compound & case & theory & remark & electric quadrupole coupling constant C_Q of the O-17 nucleus [MHz] \\
\hline
amorphous phase of InGaZnO$_{4}$ (3 K/ps quench) & O atom (bonded to 2 In and 2 Ga at 1.85 to 2.45 Å), quenched, defect-free, sample ID 1 & r²SCAN with semicore states & such values missed their lab check; a learned potential made the glass & 3.49 \\